Within GW (G₀W₀@r2SCAN), the magnesium beryllium zinc sulfide MgBe2Zn2S5 in R3m, No. 160 is found to have a calculated smallest direct gap of 4.423 eV. Within PBEsol+D3(BJ), dilithium oxide in P4_2/mnm, No. 136 (-1.5% uniaxial strain along [100]) is found to have a calculated smallest direct gap of 3.596 eV.